Calculated properties

| compound | space group | method | result |
|---|---|---|---|
| YAgSb₂ | #129 | r2SCAN meta-GGA | average surface energy of the equilibrium crystal shape 0.72 J/m²; relative area of the most exposed facet family in the Wulff construction 40 %; ECS flatness 1.1; elongation of the equilibrium crystal shape 1; sphericity of the Wulff shape 0.95; formation energy of a 5 nm nanoparticle -0.564 eV per atom |
| CsKGa₂O(BO₃)₂ | #20 | r2SCAN meta-GGA | atomic volume 18 Å³ per atom |